First-principles data

PH3 on the (2×2) reconstruction of GaAs(100) with mixed As-S dimers on top, coverage 0.78 × 10¹⁴ cm⁻², molecular state by rev-vdW-DF2//r²SCAN+rVV10 (remark: not checked against measurements; a bond of the surface opens) → electronic adsorption energy ΔE_ads, exothermic negative -0.27 eV
Si2Cl6 on Si-terminated tetragonal MoSi2(112) with 2.4 (CH3)3CN nm⁻² preadsorbed, slab area 1.65 × 10⁻¹⁴ cm² per cell by rev-vdW-DF2 (remark: this method missed its lab check on clean surfaces) → adsorbate binding energy (negative = attractive) -0.52 eV
Al(C2H5)3 on the Al/Rh-terminated (110) surface of RhAl at an initial PF3 coverage of 3.0 nm⁻², slab area 1.01 × 10⁻¹⁴ cm² per cell by rev-vdW-DF2 (remark: this method missed its lab check on clean surfaces; a bond is so stretched that an adsorbate may be little more than its pieces; the layer rearranges into a higher form than its reference, and a lower one may exist; an adsorbed state may be short-lived; it may split as it lands) → adsorbate binding energy (negative = attractive) -0.99 eV, change in adsorption energy relative to the clean surface (positive = weaker binding) 0.75 eV
CH3 adsorbed on Si-terminated NiSi2(111) precovered with 1.7 PF3 per nm², 1.15 nm² cell by rev-vdW-DF2 (remark: this method missed its lab check on clean surfaces; an adsorbed state may be short-lived) → adsorbate binding energy (negative = attractive) -2.76 eV, change in adsorption energy relative to the clean surface (positive = weaker binding) -0.05 eV
HCl adsorbed on H-precovered (10.8 nm⁻²) Si-terminated CoSi2(111), slab area 1.12 × 10⁻¹⁴ cm² per cell by rev-vdW-DF2 (remark: this method missed its lab check on clean surfaces) → adsorbate binding energy (negative = attractive) -0.25 eV, change in adsorption energy relative to the clean surface (positive = weaker binding) -0.03 eV
Ru(PF3)5 adsorbed on Ru(0001) precovered with 5.0 O per nm², 1.59 nm² cell by r²SCAN+rVV10//rev-vdW-DF2 (remark: the same calculation in rev-vdW-DF2 missed its lab check on clean surfaces) → adsorbate binding energy (negative = attractive) -0.97 eV, change in adsorption energy relative to the clean surface (positive = weaker binding) -0.19 eV
β-Si3N4(0001) surface bearing 6.0 OH and 6.0 NH per nm², with adsorbed NO, coverage 0.67 × 10¹⁴ cm⁻², molecular state by HSE06-D3//r²SCAN+rVV10 (remark: not checked against measurements; the surface is metastable, as it has a lower form) → electronic adsorption energy ΔE_ads, exothermic negative -0.18 eV
MoBr4 adsorbed on Mo(110) already carrying 10.7 CO adsorbates per square nanometre, slab area 1.12 × 10⁻¹⁴ cm² per cell by RPBE//rev-vdW-DF2 (remark: the same calculation in rev-vdW-DF2 missed its lab check on clean surfaces; it may split as it lands; a ligand has nearly left the adsorbed molecule) → adsorbate binding energy (negative = attractive) 0.73 eV